r²SCAN gives Si3Ge in the P-4m2 structure with 0.521% substitution of Si by C (1.9×10²⁰ cm⁻³) (ordered alloy, periodic array of neutral dopants, site beside 4 Si, at the undoped r2SCAN lattice, a competing form, moved to the site beside 2 Si and 2 Ge, site symmetry mm2) (remark: not checked against measurements) an energy relative to the preferred form with site symmetry -42m of 0.28 eV, a mean nearest-neighbor distance of C of 2.058 Å, a shortest nearest-neighbor distance of C of 1.996 Å, a longest nearest-neighbor distance of C of 2.120 Å and a displacement of C from the lattice site of 0.04 Å.